Simulation summary

At the DFT (r2SCAN) level, Hg2Tl6Sb (P-62m) shows a density of states at the Fermi level with spin-orbit coupling of 0.28 per eV per atom.

According to DFT (r2SCAN), TaVRu$_2$ (P4/mmm) has a density of states at the Fermi level with spin-orbit coupling of 0.87 per eV per atom and a cohesive energy with SOC of 6.42 eV/atom.

At the DFT (r2SCAN) level, YHfAs$_2$ (R$\bar{3}$m) shows a density of states at the Fermi level with spin-orbit coupling of 0.39 per eV per atom.

According to DFT (r2SCAN), CaIr$_{12}$B$_6$ (R$\bar{3}$m) has a density of states at the Fermi level with spin-orbit coupling of 0.65 per eV per atom and a cohesive energy with SOC of 6.34 eV/atom.

According to DFT (r2SCAN), Mg$_6$Rh$_2$Pt (P4$_2$/mnm) has a density of states at the Fermi level with spin-orbit coupling of 0.46 per eV per atom and a cohesive energy with SOC of 3.34 eV/atom.

According to DFT (r2SCAN), HfZrCoCu (Amm2) has a density of states at the Fermi level with spin-orbit coupling of 0.61 per eV per atom and a cohesive energy with SOC of 5.25 eV/atom.

According to r2SCAN+rVV10, Pr3PtI3 (I4132) has a density of states at the Fermi level with spin-orbit coupling of 0.58 per eV per atom.

At the DFT (r2SCAN) level, Zr$_2$PdAu (P4/mmm) shows a density of states at the Fermi level with spin-orbit coupling of 0.96 per eV per atom.

At the DFT (r2SCAN) level, Ta$_3$V$_3$Pt$_2$ (Pmm2) shows a density of states at the Fermi level with spin-orbit coupling of 0.70 per eV per atom and a cohesive energy with SOC of 6.31 eV/atom.

According to DFT (r2SCAN), Hf$_4$NbZn$_3$ (P4/mmm) has a density of states at the Fermi level with spin-orbit coupling of 0.79 per eV per atom and a cohesive energy with SOC of 4.52 eV/atom.

According to DFT (r2SCAN), Pd8AuP2 (C2/m) has a density of states at the Fermi level with spin-orbit coupling of 0.44 per eV per atom.

According to DFT (r2SCAN), Ta3Mo (P21/m) has a density of states at the Fermi level with spin-orbit coupling of 0.86 per eV per atom.